formula, space group, case, functional, conduction-band effective mass [mₑ]
CuAu-ordered GaAlAs₂, P4̄m2, -, PBE, 0.06
Cd₃SSe₂, Cm, "ε = -1.5% along [001], all other strain components zero", vdW-DF-C09, 0.08
Al₆P₅As, Pm, -, PBE, 0.31
NbTaLiNaO₆, R3, -, PBE, 1.40